Simulation summary

Li₃YBi₂S₆ (space group C2/m); DFT-r2SCAN; energy above the convex hull 2 meV atom⁻¹; crystal binding energy relative to isolated atoms 3.87 eV/atom; density 4.70 g/cm^3; formation energy E_f calculated with spin–orbit coupling (SOC) -1.210 eV/atom
Hf₅MnCo₄ (space group P4/mmm); DFT-r2SCAN; enthalpy of formation -0.33 eV/atom
ScZr₄N₄ (space group I4/m); DFT-r2SCAN; g(E_F) 0.37 per eV per atom
Sr₂Ir₂In₃ (space group C2/m); DFT-r2SCAN; ε_2 at 3 eV excluding the intraband (Drude) term 12; ε_2 at 5 eV excluding the intraband (Drude) term 5.1